{"compound": "tetragonal CuWTi₂", "space_group": "P4/mmm", "method": "DFT (r2SCAN)", "atomic volume [Å³ per atom]": 15.2}